Calculated properties

MoB4 (Immm)
functional: Meep, on r2SCAN
wire-grid extinction ratio at 365 nm: 43.6 dB
wire-grid transmittance at 365 nm: 61 %

Al2Ca5Sb6 (Pbam, no. 55)
functional: Meep, on r2SCAN with the gap of HSE06
wire-grid extinction ratio at 365 nm: 57.4 dB
wire-grid transmittance at 365 nm: 58 %

FeTaAs (F-43m, no. 216), gap: HSE06, wavelength: 365, period: 100, width: 30, height: 150
functional: an index that was given by hand
remark: with an index that was given by hand
wire-grid extinction ratio at 365 nm: 49.7 dB
wire-grid transmittance at 365 nm: 56 %
film's refractive index n at 365 nm: 4.68
film's extinction coefficient k at 365 nm: 3.45

BiMg3N (P63/mmc, no. 194)
functional: Meep, on r2SCAN with the gap of HSE06
wire-grid extinction ratio at 365 nm: 45.0 dB
wire-grid transmittance at 365 nm: 61 %